Simulation summary

Calculations on Ti in hcp Ru at the symmetric tilt grain boundary with boundary plane (11-21) and rotation axis [1-100] (areal solute density 1/0.84 nm⁻²) with r2SCAN (remark: not checked against measurements; the host has moments that may be an artifact) yield a free-surface segregation energy from a substitutional site in bulk Ru (negative if bound) (solute at its most stable site on either fracture surface) of -0.85 eV.
Calculations on S at the coincidence interface of Ru(0001) with Ti-terminated TiN(111) (one solute atom per 1.01 nm², matched at 16:13 surface cells, rotated by 13.9°, TiN strained by 0.3% and 0.3%) with r2SCAN (remark: not checked against measurements; an idealized interface, with no sites tried inside the TiN; the conductor would break within itself first) yield a free-surface segregation energy from a substitutional site in bulk Ru (negative if bound) (solute on the Ru fracture surface) of -4.79 eV.